Computed values

r2SCAN gives MgVNi2 (P4/mmm) an average Mg Bader charge of 1.55 e, an average V Bader charge of 1.04 e and an average Ni Bader charge of -1.29 e.

r²SCAN+rVV10 predicts that SrCaSe2 (P63/mmc) has an average Sr Bader charge of 1.49 e, an average Ca Bader charge of 1.50 e and an average Se Bader charge of -1.50 e.

r²SCAN+U gives TlNp2Cl7 (C2/m) an average Tl Bader charge of 0.83 e, an average Np Bader charge of 2.13 e and an average Cl Bader charge of -0.73 e.

r2SCAN gives Ti2Pt9Cu (P4/mmm) an average Ti Bader charge of 1.70 e, an average Pt Bader charge of -0.43 e and an average Cu Bader charge of 0.45 e.

r²SCAN+rVV10 gives AgSnBr3 (P2_1/m) an average Ag Bader charge of 0.53 e, an average Sn Bader charge of 1.17 e and an average Br Bader charge of -0.57 e.

r2SCAN predicts that Ta2Nb (I4/mmm) has an average Ta Bader charge of -0.05 e and an average Nb Bader charge of 0.10 e.

r2SCAN predicts that Mg2ZrCo (P4mm) has an average Mg Bader charge of 0.82 e, an average Zr Bader charge of 0.63 e and an average Co Bader charge of -2.28 e.

r²SCAN+U gives CoSO4 (Pmn21) an average Co Bader charge of 1.52 e, an average S Bader charge of 4.08 e and an average O Bader charge of -1.40 e.

r2SCAN gives CeCrP2N6 (C2/c) an average Ce Bader charge of 2.20 e, an average Cr Bader charge of 1.84 e, an average P Bader charge of 3.60 e and an average N Bader charge of -1.87 e.

r²SCAN+rVV10 gives Br (Cmce) an average Br Bader charge of 0.00 e.

r2SCAN predicts that LaPdIn (Pnma) has an average La Bader charge of 1.41 e, an average Pd Bader charge of -1.23 e and an average In Bader charge of -0.17 e.

r²SCAN+rVV10 predicts that Rb3LaSm2S6 (C2/m) has an average Rb Bader charge of 0.80 e, an average La Bader charge of 1.92 e, an average Sm Bader charge of 1.96 e and an average S Bader charge of -1.37 e.

r2SCAN gives Y2TaPt3Si4 (P-4m2) an average Y Bader charge of 1.79 e, an average Ta Bader charge of 0.99 e, an average Pt Bader charge of -2.13 e and an average Si Bader charge of 0.46 e.

r²SCAN+U predicts that Ba2Cu3O4Cl2 (I4/mmm) has an average Ba Bader charge of 1.60 e, an average Cu Bader charge of 1.12 e, an average O Bader charge of -1.23 e and an average Cl Bader charge of -0.82 e.

r²SCAN+rVV10 gives KCdInCl4 (P2_1/m) an average K Bader charge of 0.86 e, an average Cd Bader charge of 1.11 e, an average In Bader charge of 0.83 e and an average Cl Bader charge of -0.70 e.

r2SCAN gives RuP3O9 (P-1) an average Ru Bader charge of 1.72 e, an average P Bader charge of 3.88 e and an average O Bader charge of -1.48 e.